Bi2O3 [Pbcn], (010) surface, 7.8 Å film by LDA -> E<sub>vac</sub> − E<sub>VBM</sub> 5.15 eV
MgCd<sub>2</sub>Cl<sub>6</sub> [C2/m, No. 12], isolated sheet, layer count 2 by LDA -> E<sub>vac</sub> − E<sub>VBM</sub> 8.10 eV